| Compound | Symmetry | Theory | Formation energy [eV per atom] |
|---|---|---|---|
| cubic ZrNiRhAl | F-43m, no. 216 | DFT (r2SCAN) | -0.79 |